DFT results

r2SCAN with HSE06 band edges predicts that V_Y in Y6TeO12 (space group R-3, rhombohedral) (in the growth that favours it most) (remark: further charges may be stable) has a formation energy with Fermi level in mid gap of 4.01 eV. HSE06 predicts that Al on B's site next to B on N's site in h-BN (space group P63/mmc) has a transition level above valence band (-1/-2) of 4.72 eV and a transition level below conduction band (-1/-2) of 0.83 eV. r2SCAN gives a neutral Y vacancy in Y3Pt4Ge6 (space group P21/m) (site 2e at 0.77 0.25 0.06, Y-rich) a unrelaxed formation energy of 3.91 eV and a change of net moment of 0.0 μB. HSE06 predicts that the CdAg2SiTe2Se2(113) surface (space group Fmm2, orthorhombic) (top layer Ag, then Se, from the bulk band edges) has an electron affinity of 4.55 eV. r2SCAN+rVV10 with HSE06 band edges predicts that V_Se in AlYBa2Se5 (space group P-1, triclinic) (site 2i at 0.01 0.76 0.51) (remark: further charges may be stable) has a transition level above valence band (+2/+1) of 1.28 eV, a transition level below conduction band (+2/+1) of 1.25 eV, a transition level above valence band (+1/0) of 1.41 eV and a transition level below conduction band (+1/0) of 1.12 eV. r2SCAN with HSE06 band edges gives Mg_La in La2Si2O7 (space group C2/m, monoclinic) (remark: further charges may be stable) a transition level above valence band (0/-1) of 1.64 eV and a transition level below conduction band (0/-1) of 4.59 eV. HSE06 predicts that Te on Sb's site in Ca5Al2Sb6 (space group Pbam) (site 4h at 0.16 0.09 0.5) (remark: further charges may be stable) has a transition level above valence band (+1/0) of 0.57 eV and a transition level below conduction band (+1/0) of 0.06 eV. r2SCAN+U gives the CaMnC2O6(0001) surface (space group R-3, rhombohedral) (top layer a half layer of Ca, then CO3) a moment within spheres of topmost atoms (Mn) of 4.20 μB. r2SCAN+rVV10 predicts that the Bi3SbSe3(001) surface (space group P2_1/m, monoclinic) (top layer SbSe, then 2 Bi, from the bulk band edges) has an electron affinity of 4.33 eV. r2SCAN+rVV10 with HSE06 band edges gives interstitial H in BiIn2GaS6 (space group P21/m) a transition level above valence band (+1/-1) of 1.87 eV and a transition level below conduction band (+1/-1) of 0.84 eV. r2SCAN with HSE06 band edges gives Li_Ca in PbSb2O6-type CaSb2O6 (space group P-31m, trigonal) a transition level above valence band (0/-1) of 1.38 eV and a transition level below conduction band (0/-1) of 3.41 eV. r2SCAN gives the Zr5S8(0001) surface (space group R-3m, rhombohedral) (top layer a half layer of Zr, then 3 S) a work function of 3.52 eV.